Calculated properties

| formula | symmetry | system | functional | remark | result |
|---|---|---|---|---|---|
| low-density a-SiO2 | - | one HF molecule, at one cell's lowest site, centred 2.63 Å from the nearest atom of the undisturbed glass, closest contact H to O 1.71 Å | r2SCAN+rVV10 | not checked against measurements; the glass is a bond-switching model | dissolution energy (referenced to the free gas, negative if favorable) -0.48 eV; ZPE term in the dissolution energy 0.07 eV |
| chlorinated monoclinic HfO2(-111), with 2.3 terminal Cl and 6.9 bridging Cl per nm² | - | etch step *HfCl2 + *O + HF(g) + HF(g) → *HfCl2-F + *O-H + HF(g) (HF splitting its H-F bond over HfCl2 and O, with a second HF as the proton's relay), at a site where one Hf atom starts bonded to O at 1.98, O at 2.03, O at 2.06, O at 2.17, O at 2.31, Cl at 2.42, Cl at 2.73 Å, 1.31 nm² cell | r2SCAN+rVV10 | not checked against measurements; a better way to the gas may need less; a higher saddle may lie on the way; includes the strain of a crowded layer | overall activation energy with desorption included, taken as the largest climb from any state to a later one 1.35 eV |
| (0001)-oriented α-Al2O3 with its surface hydroxylated to 15.3 bridging OH per nm² | - | intact adsorbed AlCl, coverage 0.73 per nm² | r2SCAN on r2SCAN+rVV10 geometries | partly dissociated, with a bond stretched by over 18% | change in the vacuum energy level from the adsorbate-free to the adsorbate-covered surface 1.52 eV |
| cluster of 5 Ru atoms on the bare (010) surface of α-MoO3 | - | lowest form found, unreacted with the surface | DFT (PBEsol) | the same calculation in r2SCAN+rVV10 missed its lab check; may include a change of the surface itself | binding energy per atom relative to isolated adatoms (positive = bound) 0.89 eV; E_form per atom (vs. bulk metal) 2.11 eV; binding energy per atom relative to free atoms (positive = bound) 5.66 eV; energy required to break up into separate 3- and 2-atom clusters on the surface 0.52 eV |
| O-covered W(110) (0.9 O atoms per nm² on the terrace) | - | etch step *W + *O → WO(g) (the W is an adatom, and takes O from the terrace), 1.13 nm² cell | r2SCAN+rVV10 | - | ΔE_ZPE for the activation barrier -0.02 eV |
| the reaction Sc(C2H4)Cp2* → ScCp2* + C2H4* on Al/Sc-terminated Al3Sc(111) | - | - | harmonic transition-state theory on rev-vdW-DF2 | this method missed its lab check on barriers; an earlier saddle may be higher; no saddle was found on the path | log10 k_fwd (s⁻¹) at 200 °C 11.2; log10 k_fwd (s⁻¹) at 300 °C 11.6; log10 k_fwd (s⁻¹) at 400 °C 11.8; 300 °C reverse rate constant per site at unit coverages, log10(k/s⁻¹) 8.0 |
| a-InGaZnO (In:Ga:Zn = 10:1:1) | - | O atom (neighbours Ga at 1.88 Å (which has 4 O), In at 2.09 Å (5 O), In at 2.18 Å (5 O), In at 2.58 Å (6 O); 2.48 Å from the defect) at an O vacancy (charge +2; the missing O was bonded to 3 In; nearest metals In at 2.3 Å, In at 2.3 Å, In at 2.5 Å, In at 3.1 Å and In at 3.2 Å), 1 eV broadening, energy scale calibrated to ZnO's measured peak | r2SCAN with half a core hole | not checked against measurements; a learned potential made the glass | O K-edge absorption intensity at the top of peak 1 of 3 (as a cross section) 0.87 Mb; O K-edge absorption cross section at the 2nd of 3 peaks 1.08 Mb; σ_peak (O K-edge XAS, peak 3 of 3) 0.43 Mb |
| gaseous dicobalt hexacarbonyl tert-butylacetylene (CCTBA) | - | C atom (bonded to 2 C and 2 Co), isolated molecule | HSE06 ΔSCF on r2SCAN+rVV10 geometries | - | vacuum-referenced C 1s core-level binding energy calibrated against one experimental peak 290.28 eV; carbon 1s core-electron binding energy shift (ΔCEBE) from C bonded to 4 H in gaseous CH4 -0.56 eV |
| the Σ5 (430)/(100)[001] asymmetric tilt grain boundary in rock-salt TiN | - | - | r2SCAN + Landauer transport | this method missed its lab check on pure metals' clean boundaries; may not be converged | area-normalized resistance 1.78 fΩ m²; average reflection probability R for electrons incident from the (430) grain 69.6 %; average reflection probability R for electrons incident from the (100) grain 66.3 %; Landauer conductance per unit area 0.3810 ×10¹⁵ S/m² |
| (001) face of silicon (2×1 structure, rest of the surface covered with H) | - | band of the scissor of SbH2 bonded to Ge (one mode per cell) at the reacting site after the step SbH3(g) → SbH2* + H* (at the two atoms of one dimer (bare Ge and bare Ge)), 2.4 nm² cell | r2SCAN+rVV10 | the product may have lower forms | harm. freq. 816 1/cm; harmonic wavenumber with deuterium substituted for hydrogen 579 1/cm |
| Mo2N | I4_1/amd | Mo diffusion via vacancies, self-diffusion, rich limits set by the pure elements or spontaneous vacancies, ignoring other compounds | optB86b-vdW on r2SCAN geometries | the same calculation in r2SCAN missed its lab check; the host's order may not be its lowest; the perfect host can distort, which makes this less sure; a lower path may be missing; diffusion in real samples may be far faster | activation energy of diffusion with equilibrium vacancies, Mo-rich 2.81 eV; activation energy of diffusion with equilibrium vacancies, N-rich 2.55 eV |
| Mo | Im-3m | W-vacancy complex, in the lowest form on its migration path | r2SCAN meta-GGA | a rival form or path lies close; the same calculation in PBEsol missed its lab check | lowest eigenvalue of the elastic dipole tensor (positive for lattice expansion) -9.0 eV; middle principal value of the elastic dipole tensor Pij (positive = expands the crystal) -9.0 eV; P1 (elastic dipole principal values ordered P1 ≥ P2 ≥ P3, positive for dilatation of the crystal) -8.9 eV |
| amorphous indium zinc oxide with an atomic In:Zn ratio of 5:1 | - | Zn atom (bonded to 4 O; 3.25 Å from the defect) at an O vacancy (charge +2; the missing O was bonded to 4 In; nearest metals In at 2.3 Å, In at 2.5 Å, In at 2.6 Å, In at 2.7 Å and Zn at 3.2 Å) | LAK on r2SCAN geometries | such values missed their lab check; a learned potential made the glass; the sign means little, as η is near 1 | ⁶⁷Zn C_Q 18.1 MHz |
| amorphous InGaZnO4 | - | O atom (bonded to 1 In and 2 Ga; 3.35 Å from the defect) at interstitial H (charge +1; as a hydroxyl; nearest metals Ga at 2.4 Å, Ga at 2.5 Å, In at 2.5 Å, In at 2.6 Å and Zn at 3.3 Å) | HSE06 on r2SCAN geometries | such values missed their lab check; a learned potential made the glass | C_Q(¹⁷O) 5.33 MHz |
| free-standing (101) slab of polar orthorhombic (Pca21) Hf0.5Zr0.5O2 with 8 cation layers | - | polar axis c, Hf and Zr in alternate planes, with 3 × (O replaced by NH) on each face per 37 Å² cell | LDA on r2SCAN+rVV10 geometries | not checked against measurements | parent bulk phase energy with the monoclinic (P21/c) bulk set to zero 43.3 meV per cation |
| NiSi2 | Fm-3m | randomly placed interstitial H atoms, 5.8 per 100 lattice sites | r2SCAN on PBEsol geometries | - | density of states at the Fermi level 0.24 states/(eV atom) |
| 4H-SiC | - | Hf substituting for Si, 4H polytype, quasi-cubic (k) Si site, neutral | DFT (PBEsol) | from a small supercell, whose images affect the defect strongly | smallest eigenvalue of the on-site force-constant matrix of Hf 23.8 eV/Å²; middle eigenvalue of the on-site force-constant matrix of Hf 28.7 eV/Å²; Hf self-force constant along the stiffest principal axis 28.7 eV/Å² |
| decomposition of surface-bound CHNCH to surface-bound HCN and CH on silicon-terminated CoSi2(111) | - | - | rev-vdW-DF2 | this method missed its lab check | forward activation barrier from the adsorbed reactant 1.04 eV |
| polar orthorhombic (Pca21) HfO2 with Pr on 12.5% of the cation sites and compensating vacancies on 3.12% of the O sites | - | stress-free, one quasi-random Hf28Pr4O62 cell | DFT (PBEsol) | the polar phase is strongly distorted | average clamped static dielectric constant 25.7; εaa(0) at fixed strain, a being the long axis 21.9; static dielectric constant along b at fixed strain 27.5; static relative permittivity εr along the polar c-axis at constant strain 27.6 |
| isolated Ne⁰–Sb⁰ atom pair | - | lowest electronic state found, relative to the separate atoms | scalar-relativistic Hartree-Fock | not checked against measurements | interatomic potential at 1.1 Å 57.90 eV; interatomic potential at 1.2 Å 36.89 eV; interatomic potential at 1.3 Å 24.04 eV; interatomic potential at 1.4 Å 16.12 eV; interatomic potential at 1.5 Å 11.19 eV; interatomic potential at 1.6 Å 8.077 eV |
| Si-terminated Mo3Si(110) slab with adsorbed cyclo[CH2CH2CH2CH2CH2] | - | - | r2SCAN+rVV10//rev-vdW-DF2 | the same calculation in rev-vdW-DF2 missed its lab check on binding energies | Gibbs adsorption energy within the harmonic approximation at 200 °C and 10 Pa 0.65 eV; Gibbs adsorption energy within the harmonic approximation at 300 °C and 10 Pa 0.88 eV; Gibbs adsorption energy within the harmonic approximation at 400 °C and 10 Pa 1.11 eV |
| transition state of the gas-phase reaction HN(CH3)2 + SiF(OSiH3)3 → HF + Si(OSiH3)3(N(CH3)2) | - | singlet path; second reactant: a molecular model of a fluoride; surface modeled: silica | ωB97X-D3(BJ) | - | magnitude of ν_imag 101 1/cm; Hirshfeld partial charge summed over the first reactant's atoms 0.36 e |
| solid Al(C19H36N3)Cl2 (C19H36N3 has SMILES CC(C)N(C(=NC1CCCCC1)[N-]C1CCCCC1)C(C)C) | - | molecular crystal, space group C2/c, 2 formula units per primitive cell | rev-vdW-DF2 | this method missed its lab check on differences between like compounds; this functional's sublimation energies depend on the pseudopotentials | sublimation energy excluding zero-point and thermal contributions 158.6 kJ mol⁻¹; ΔH_sub(298 K) estimated as ΔE_static − 2RT 153.7 kJ mol⁻¹; E(unrelaxed isolated molecule) − E(crystal per molecule) 163.7 kJ mol⁻¹; energy change on relaxing an isolated molecule from its crystal geometry -5.1 kJ mol⁻¹ |
| dissociative ionization of gas-phase SiHF2Cl by electron impact to give SiHFCl⁺ + F + 2e⁻ | - | - | ωB97M-V//ωB97X-D3(BJ) | not checked against measurements | thermochemical reaction threshold ΔE(0 K) 14.76 eV |